Formula, Symmetry, Case, Theory, VBM depth below vacuum [eV], observed
BiSbSe2Te, R3m, "2D sheet, 3-layer stack", DFT (PBE), 5.24, -
stannous sulfide(010) slab, Pnma, 8.0 Å slab, PBE0@PBE, 5.83, "SnS (Pnma): ionisation energy 4.71 eV (single crystal, 300 K, XPS)"
alpha-gallium mononitride(10-10) slab, -, 11.2 Å slab, optB88-vdW, 5.82, GaN (P63mc): ionisation energy 7.5 eV (p-type; sum of electron affinity and band gap)
ScInN2(110) slab, P4/mmm, 9.1 Å slab, DFT (LDA), 4.16, -